Simulation summary

Task: estimate the DFT (PBE) result for W_{Nb} in ferroelectric lithium metaniobate (1 in 8) (remark: doubtful).
Answer: net spin magnetization integrated over the cell 0.333 μ_B and largest single-site spin moment (m_max) 0.139 μ_B

Q: What does PBE+D3(BJ) give for Va_{Al}^{0} in B3 aluminium arsenide (32-atom cell) (remark: doubtful: the moment doesn't fit the electron count, so bands are partly filled on this k-mesh)?
A: The net spin magnetization integrated over the cell is 1.811 μ_B and the largest single-site spin moment (m_max) is 0.157 μ_B.

Q: What does DFT-LDA give for As_{S} (site 1 of 2) in monoclinic Zn3S2Se (space group P21) (1 in 8) (remark: doubtful)?
A: The net spin magnetization integrated over the cell is 0.156 μ_B and the largest single-site spin moment (m_max) is 0.033 μ_B.

Task: estimate the r2SCAN meta-GGA result for Va_{In}^{0} in CuPt-ordered GaInAs2 (28-atom cell) (remark: doubtful: the moment doesn't fit the electron count, so bands are partly filled on this k-mesh).
Answer: net spin magnetization integrated over the cell 0.778 μ_B and largest single-site spin moment (m_max) 0.305 μ_B

Task: estimate the DFT (PBE) result for Va_{Sb}^{0} in tetragonal aluminium antimonide (AlSb) (space group I-4m2) (under +1.6% of biaxial strain in the (001) plane, 54-atom cell) (remark: doubtful).
Answer: net spin magnetization integrated over the cell 0.498 μ_B and largest single-site spin moment (m_max) 0.020 μ_B

Task: estimate the revPBE result for Li_{i}^{0} in rutile (titanium(IV) oxide) (24-atom cell) (remark: doubtful).
Answer: net spin magnetization integrated over the cell 0.371 μ_B and largest single-site spin moment (m_max) 0.055 μ_B

Task: estimate the DFT (PBE) result for N_{O} (site 1 of 9) in monoclinic Ti3SrBa2O9 (space group Pm) (5.56% N).
Answer: net spin magnetization integrated over the cell 1 μ_B and largest single-site spin moment (m_max) 0.593 μ_B

Q: What does r2SCAN meta-GGA give for Va_{N}^{0} in rhombohedral NaNCO (space group R3m) (52-atom cell)?
A: The net spin magnetization integrated over the cell is 1 μ_B and the largest single-site spin moment (m_max) is 0.176 μ_B.

Q: What does DFT-LDA give for As_{S} in trigonal Zr3S2Se4 (space group P-3m1) (1 in 8) (remark: doubtful)?
A: The net spin magnetization integrated over the cell is 0.002 μ_B and the largest single-site spin moment (m_max) is 0.000 μ_B.

Q: What does r2SCAN meta-GGA give for a neutral Fe vacancy in rhombohedral BiFeO3 (space group R3c) (30-atom cell) (remark: doubtful)?
A: The net spin magnetization integrated over the cell is 2 μ_B.

Q: What does DFT (PBEsol) give for P_{O} (site 3 of 5) in monoclinic silicon(IV) oxide (SiO2) (space group C2) (1 in 16)?
A: The net spin magnetization integrated over the cell is 1 μ_B and the largest single-site spin moment (m_max) is 0.368 μ_B.

Q: What does LAK give for Hg_{Al} (site 3 of 3) in rhombohedral Al3GaO6 (space group R3) (1 in 12)?
A: The net spin magnetization integrated over the cell is 1 μ_B and the largest single-site spin moment (m_max) is 0.167 μ_B.